r2SCAN run on amorphous InGaZnO4, O atom (bonded to 2 In and 1 Ga; 3.74 Å from the defect) at interstitial H (charge -1; as H on metal; nearest metals Ga at 1.6 Å, In at 2.1 Å, In at 2.7 Å, Zn at 3.3 Å and In at 3.4 Å) (remark: such values missed their lab check; a learned potential made the glass; usually not the lowest form at this charge) finished: ¹⁷O C_Q = 5.64 MHz, quadrupolar asymmetry = 0.73